| Crystal | Case | Functional | Remark | Result |
|---|---|---|---|---|
| V_O in a-In-Ga-Zn-O (In:Ga:Zn = 2:3:1) | sample #1, 174 atoms | HISS + transition-state theory with r2SCAN prefactors | a learned potential made the glass; not checked against measurements | trap-limited defect diffusivity at 100 °C as log10(D in cm²/s), EF at the CBM, trapping in charge state 0 -27.7; trap-limited defect diffusivity at 200 °C as log10(D in cm²/s), EF at the CBM, trapping in charge state 0 -22.0; trap-limited defect diffusivity at 300 °C as log10(D in cm²/s), EF at the CBM, trapping in charge state 0 -18.2; trap-limited defect diffusivity at 400 °C as log10(D in cm²/s), EF at the CBM, trapping in charge state 0 -15.6 |
| H interstitial defect in a low-density amorphous InGaZnO4 network (5.24 g cm⁻³) | average over samples | HSE06 (relaxed in HSE06) + transition-state theory with r2SCAN prefactors | a learned potential made the glass; the activation energy is too high, to judge by measurements | log10 of the defect diffusion coefficient in cm²/s for charge state +1 at 100 °C -18.5; log10 of the defect diffusion coefficient in cm²/s for charge state +1 at 200 °C -15.0; log10 of the defect diffusion coefficient in cm²/s for charge state +1 at 300 °C -12.7; log10 of the defect diffusion coefficient in cm²/s for charge state +1 at 400 °C -11.1 |
| amorphous Ga2O3 containing an H_i defect | sample #6, 180 atoms | DD-PBE0 + transition-state theory with r2SCAN prefactors | a learned potential made the glass; the activation energy is too high, to judge by measurements | log10 of the defect diffusion coefficient in cm²/s for charge state +1 at 100 °C -24.2; log10 of the defect diffusion coefficient in cm²/s for charge state +1 at 200 °C -19.4; log10 of the defect diffusion coefficient in cm²/s for charge state +1 at 300 °C -16.3; log10 of the defect diffusion coefficient in cm²/s for charge state +1 at 400 °C -14.2 |
| oxygen vacancy (V_O) in amorphous indium zinc oxide with In:Zn = 1:5 | sample #1, 150 atoms | HISS + transition-state theory with r2SCAN prefactors | a learned potential made the glass; not checked against measurements; the highest saddle's energy is only estimated; corrected for the glass's own relaxation | log10 of the defect diffusion coefficient in cm²/s for charge state +2 at 100 °C -19.5; log10 of the defect diffusion coefficient in cm²/s for charge state +2 at 200 °C -15.7; log10 of the defect diffusion coefficient in cm²/s for charge state +2 at 300 °C -13.1; log10 of the defect diffusion coefficient in cm²/s for charge state +2 at 400 °C -11.2 |
| interstitial H in amorphous In-Ga-O with an In/Ga atomic ratio of 1/2 | sample #5, 180 atoms | DD-PBE0 + transition-state theory with r2SCAN prefactors | a learned potential made the glass; the activation energy is too high, to judge by measurements | trap-limited defect diffusivity at 100 °C as log10(D in cm²/s), EF at the CBM, trapping in charge state -1 -19.0; trap-limited defect diffusivity at 200 °C as log10(D in cm²/s), EF at the CBM, trapping in charge state -1 -15.2; trap-limited defect diffusivity at 300 °C as log10(D in cm²/s), EF at the CBM, trapping in charge state -1 -12.7; trap-limited defect diffusivity at 400 °C as log10(D in cm²/s), EF at the CBM, trapping in charge state -1 -10.9 |
| interstitial hydrogen in amorphous indium gallium zinc oxide (In:Ga:Zn = 4:1:1) | sample #1, 174 atoms | HSE06 (relaxed in HSE06) + transition-state theory with r2SCAN prefactors | a learned potential made the glass; the activation energy is too high, to judge by measurements | log10 of the defect diffusion coefficient in cm²/s for charge state +1 at 100 °C -21.9; log10 of the defect diffusion coefficient in cm²/s for charge state +1 at 200 °C -17.5; log10 of the defect diffusion coefficient in cm²/s for charge state +1 at 300 °C -14.6; log10 of the defect diffusion coefficient in cm²/s for charge state +1 at 400 °C -12.6 |
| V_O in a-In-Ga-Zn-O (In:Ga:Zn = 3:1:2) | sample #3, 168 atoms | HISS + transition-state theory with r2SCAN prefactors | a learned potential made the glass; not checked against measurements; the highest saddle's energy is only estimated; corrected for the glass's own relaxation | log10 of the defect diffusion coefficient in cm²/s for charge state +2 at 100 °C -23.1; log10 of the defect diffusion coefficient in cm²/s for charge state +2 at 200 °C -18.4; log10 of the defect diffusion coefficient in cm²/s for charge state +2 at 300 °C -15.3; log10 of the defect diffusion coefficient in cm²/s for charge state +2 at 400 °C -13.2 |
| an O vacancy in amorphous Ga-Zn oxide (Ga:Zn = 1:1) | 162-atom sample no. 6 | HSE06 (relaxed in HSE06) + transition-state theory with r2SCAN prefactors | a learned potential made the glass; not checked against measurements | trap-limited defect diffusivity at 100 °C as log10(D in cm²/s), EF at the CBM, trapping in charge state 0 -32.8; trap-limited defect diffusivity at 200 °C as log10(D in cm²/s), EF at the CBM, trapping in charge state 0 -26.1; trap-limited defect diffusivity at 300 °C as log10(D in cm²/s), EF at the CBM, trapping in charge state 0 -21.8; trap-limited defect diffusivity at 400 °C as log10(D in cm²/s), EF at the CBM, trapping in charge state 0 -18.7 |